SrVSb2 in I4/mmm, #139, under biaxial strain of +1% in the (110) plane, other dimensions fixed by PBEsol => magnetization M 0.00 Bohr magnetons per atom
CsZnVF6 in Imma, #74 by PBE+U => magnetization M 0.22 Bohr magnetons per atom
Mn2ZnO4 in I41/a by PBEsol (remark: not the ground state) => magnetization M 1.14 Bohr magnetons per atom
MnIr2Au in Pmm2, on the lattice of MnCo2Au by LDA => magnetization M 0.81 Bohr magnetons per atom
V3Mn3Sn2 in Pm by PBEsol => magnetization M 0.48 Bohr magnetons per atom
Nb3VO8 in P2/m, #10, biaxially strained by -4.5% in the (001) plane by PBEsol => magnetization M 0.17 Bohr magnetons per atom
MnCo2Ni in Pmma, #51 by TPSS => magnetization M 1.69 Bohr magnetons per atom
Cr2MnSb3 in P-3m1, +1% biaxial strain in the (0001) plane by r²SCAN => magnetization M 1.57 Bohr magnetons per atom